Compound	System	Theory	Remark	Result
the reaction CHC(O)CC(C)O* → CC(O)CC(C)O* + H* on Mo(321)	-	rev-vdW-DF2	-	length of the breaking C-H bond in the transition state 1.64 Å; ν‡ (magnitude of the imaginary frequency, fixed slab) 1068 cm⁻¹; q_ads(TS), net Bader charge -3.55 e; ZPE correction to E_a,fwd -0.18 eV
dissociation of adsorbed CH3C(CH)C(CH2)CH3 into adsorbed CH3C(C)C(CH2)CH3 and H on Ru(10-15)	-	rev-vdW-DF2	-	length of the breaking C-H bond in the transition state 1.39 Å; ν‡ (magnitude of the imaginary frequency, fixed slab) 645 cm⁻¹; q_ads(TS), net Bader charge -0.71 e; ZPE correction to E_a,fwd -0.11 eV
dissociation of adsorbed CH3C(CH2)NH2 into adsorbed CH3C(CH)NH2 and H on Co(0001)	-	rev-vdW-DF2	-	length of the breaking C-H bond in the transition state 1.63 Å; ν‡ (magnitude of the imaginary frequency, fixed slab) 809 cm⁻¹; q_ads(TS), net Bader charge -0.43 e; ZPE correction to E_a,fwd -0.14 eV
reaction Ir(acac)3* → Ir(CH3C(O)CC(CH3)O)(acac)2* + H* on Ir(111) precovered with 1.2 acac per nm²	1.61 nm² cell, acac: acetylacetonate	rev-vdW-DF2	-	length of the breaking C-H bond in the transition state 1.50 Å; ν‡ (magnitude of the imaginary frequency, fixed slab) 807 cm⁻¹; q_ads(TS), net Bader charge -0.58 e; ZPE correction to E_a,fwd -0.15 eV
the reaction CH3CH2CH2CH2* → CH3CH2CH2CH* + H* on Si-terminated tetragonal WSi2(112)	-	rev-vdW-DF2	the barrier may be too low, as DFT didn't follow the whole path	length of the breaking C-H bond in the transition state 1.76 Å; ν‡ (magnitude of the imaginary frequency, fixed slab) 705 cm⁻¹; q_ads(TS), net Bader charge -1.08 e; ZPE correction to E_a,fwd -0.17 eV
cyclo[C(CHCH2)CHCHCHCH]* + O* → cyclo[C(CHCH)CHCHCHCH]* + OH* on Rh(111)	-	rev-vdW-DF2	-	length of the breaking C-H bond in the transition state 1.44 Å; forming H-O bond distance at the TS 1.31 Å; ν‡ (magnitude of the imaginary frequency, fixed slab) 1676 cm⁻¹; q_ads(TS), net Bader charge -0.95 e; ZPE correction to E_a,fwd -0.21 eV